Crystal, Symmetry, Functional, DOS at the Fermi level [per eV per atom]
tetragonal intermetallic Sr₂Ag₄Zn₃Sn, "P-4m2, no. 115", r2SCAN, 0.44
monoclinic Sr₄InSi (strontium indium silicide), "C2/c, no. 15", r2SCAN, 0.33
tetragonal intermetallic TiPd₄Al₅, "P4/mmm, no. 123", r2SCAN, 0.34
orthorhombic V₁₂AlAs₃ (vanadium aluminum arsenide), "Pmmm, no. 47", r2SCAN, 1.10
monoclinic intermetallic La₂Y₅, "C2/c, no. 15", r2SCAN, 1.02
Mg5Pt2AgIn2, P4/mbm, r2SCAN, 0.35
monoclinic Ti₄AgSi₄ (titanium silver silicide), "C2/m, no. 12", r2SCAN, 0.47
NiTeSe4, C2/m, r²SCAN+rVV10, 0.45
Ba4Al3Sn, Pmm2, r2SCAN, 0.56
monoclinic intermetallic Ag₅Au₅Ga₂, "C2/m, no. 12", r2SCAN, 0.27
monoclinic AuGeSe₃, "C2/m, no. 12", r²SCAN+rVV10, 0.39
hexagonal intermetallic Mg₃Pd₂PtGa₃, "P-62m, no. 189", r2SCAN, 0.26